C1 Si4 Sn1 in Imm2, no. 44 (under biaxial strain of -3.6% in the (001) plane) was studied in LDA (remark: doubtful), where its energy relative to the unstrained cell equals 26.28 meV/atom.

Within PET-OMAD-S (machine-learned potential), Mg4SSe3 in Amm2 (+3.6% biaxial strain in the (001) plane) is found to have an energy relative to the unstrained cell of 7.077 meV/atom and a mean in-plane stress, positive in tension of 1.347 GPa.

Within r²SCAN, Al5 Sb3 Te3 in Pmm2, no. 25 (under biaxial strain of +0.5% in the (001) plane) is found to have an energy relative to the unstrained cell of 0.340 meV/atom and a mean in-plane stress, positive in tension of 0.349 GPa.

LiCu2AgZrSe4 in P-42m (+4.5% shear strain between [001] and [100]) was studied in PET-MAD-S 1.6 (machine-learned potential), where its energy relative to the unstrained cell equals 1.689 meV/atom and its shear stress equals 0.543 GPa.

Ge1 Mg4 O8 Si1 in F-43m, no. 216 (under biaxial strain of +0.75% in the (001) plane) was studied in PET-OMAD-S (machine-learned potential), where its energy relative to the unstrained cell equals 1.034 meV/atom and its mean in-plane stress, positive in tension equals 2.252 GPa.

Within vdW-DF2, Al2 Bi1 In8 P8 Sb1 in Pm, no. 6 (under biaxial strain of -1% in the (010) plane) is found to have an energy relative to the unstrained cell of 1.425 meV/atom and a mean in-plane stress, positive in tension of -0.779 GPa.

Within PET-OMAD-S (machine-learned potential), BaIn4Sb2 in C2/m (+1.5% shear strain between [001] and [010]) is found to have an energy relative to the unstrained cell of 0.338 meV/atom and a shear stress of 0.247 GPa.

Within GGA-PBEsol, BaAs2O6 in C2/c (+1.5% uniaxial strain along [001], other dimensions held) is found to have an energy relative to the unstrained cell of 1.264 meV/atom and a uniaxial stress, positive in tension of 2.307 GPa.

Within PET-OMat-S (machine-learned potential), La5Cd2Sn in I4/mcm (-3.6% biaxial strain in the (001) plane, other dimensions held) is found to have an energy relative to the unstrained cell of 23.90 meV/atom and a mean in-plane stress, positive in tension of -3.609 GPa.

Ag5 Au2 in I4/mmm, no. 139 (+2% biaxial strain in (100), no Poisson relaxation) was studied in GGA-PBEsol, where its energy relative to the unstrained cell equals 11.72 meV/atom and its mean in-plane stress, positive in tension equals 5.272 GPa.

Within PET-MAD-S 1.6 (machine-learned potential), NiAs-type BaO in P6_3/mmc, no. 194 (under biaxial strain of -2% in the (10-10) plane) is found to have an energy relative to the unstrained cell of 6.108 meV/atom and a mean in-plane stress, positive in tension of -2.449 GPa.

Within PET-OMat-S (machine-learned potential), chalcopyrite CdGeAs2 in I-42d (-3.6% biaxial strain in the (100) plane) is found to have an energy relative to the unstrained cell of 16.81 meV/atom and a mean in-plane stress, positive in tension of -2.941 GPa.

X2-Y2SiO5 in C2/c (+0.5% biaxial strain in the (010) plane) was studied in r²SCAN, where its energy relative to the unstrained cell equals 0.411 meV/atom and its mean in-plane stress, positive in tension equals 1.291 GPa.

Bi2 Cs1 Na1 O12 Ti4 in Amm2, no. 38 (under biaxial strain of -1% in the (001) plane) was studied in GGA-PBEsol, where its energy relative to the unstrained cell equals 1.481 meV/atom and its mean in-plane stress, positive in tension equals -1.676 GPa.

DyCu2Si2 in I4/mmm (+2% uniaxial strain along [001], other dimensions held) was studied in SevenNet-l3i5 (machine-learned potential), where its energy relative to the unstrained cell equals 3.341 meV/atom and its uniaxial stress, positive in tension equals 3.350 GPa.

ZrTaMo4 in Cmmm (+2.4% shear strain between [010] and [001]) was studied in CHGNet 0.3.0 (machine-learned potential), where its energy relative to the unstrained cell equals 0.357 meV/atom and its shear stress equals 0.294 GPa.

Within PET-OMat-S (machine-learned potential), HfNbCoSi2 in C2/m (+3% biaxial strain in the (010) plane, other dimensions held) is found to have an energy relative to the unstrained cell of 32.24 meV/atom and a mean in-plane stress, positive in tension of 10.75 GPa.

Within EAM (force field), Pt2Pd5 in C2/m (+1% biaxial strain in the (001) plane) is found to have an energy relative to the unstrained cell of 2.228 meV/atom and a mean in-plane stress, positive in tension of 2.380 GPa.

Co1 Ga1 Hf1 Rh1 in F-43m, no. 216 (+2.4% shear deformation between [110] and [001]) was studied in SevenNet-l3i5 (machine-learned potential), where its energy relative to the unstrained cell equals 1.039 meV/atom and its shear stress equals 0.936 GPa.

Within r2SCAN+D3(BJ), Nb2Sn3S10 in C2/m (+1.5% shear strain between [010] and [100]) is found to have an energy relative to the unstrained cell of -0.473 meV/atom and a shear stress of 0.569 GPa.

Within PET-MAD-S 1.6 (machine-learned potential), B1 Cu1 S2 in I-42d, no. 122 (+3.38% shear deformation between [110] and [001]) is found to have an energy relative to the unstrained cell of 3.972 meV/atom and a shear stress of 2.664 GPa.

IrBiSe in P213 (+1.6% uniaxial strain along [111]) was studied in SevenNet-l3i5 (machine-learned potential), where its energy relative to the unstrained cell equals 1.716 meV/atom and its uniaxial stress, positive in tension equals 1.597 GPa.

FeSi-type PtAl (+0.5% [110] uniaxial strain) was studied in MACE-MPA-0 (machine-learned potential), where its energy relative to the unstrained cell equals 0.208 meV/atom and its uniaxial stress, positive in tension equals 0.891 GPa.

Within PET-OMat-S (machine-learned potential), Ge2 Ni1 Sr1 in Cmcm, no. 63 (under biaxial strain of -1.2% in the (010) plane) is found to have an energy relative to the unstrained cell of 2.042 meV/atom and a mean in-plane stress, positive in tension of -1.337 GPa.